Calculated properties

Task: estimate the HSE06 result for F interstitial in a stack of monoclinic HfO₂(001) between two TaC(001) electrodes (separation of 2.3 Å from the electrode's top atomic plane facing interface 1, areal concentration 7.5×10¹³ cm⁻²) (remark: one site in one model; only its sign was checked against measurements).
Answer: electron barrier shift (positive for an increase in effective work function) 0.19 eV

Task: estimate the r2SCAN result for interstitial hydrogen in an a-HfO₂ stack contacted on both sides by TiN(001) electrodes, with an O excess of 5.2 nm⁻² (electrode side of interface 1, 3.2 Å from the interface, 8.6×10¹³ /cm²) (remark: one site in one model; only its sign was checked against measurements).
Answer: electron barrier shift (positive for an increase in effective work function) 0.00 eV

Task: estimate the PBEsol result for interstitial H in the stack W(110)/amorphous HfO₂/W(110), with 6.2 additional O/nm² (separation of 1.2 Å from the electrode's top atomic plane facing interface 1, areal concentration 8.8×10¹³ cm⁻²) (remark: one site in one model; only its sign was checked against measurements).
Answer: electron barrier shift (positive for an increase in effective work function) 0.02 eV

Task: estimate the PBEsol result for O interstitial in an electrode/dielectric/electrode stack of (010)-oriented monoclinic HfO₂ between Pt(111) (separation of 1.9 Å from the electrode's top atomic plane facing interface 1, areal concentration 9.4×10¹³ cm⁻²) (remark: one site in one model; only its sign was checked against measurements).
Answer: electron barrier shift (positive for an increase in effective work function) 0.20 eV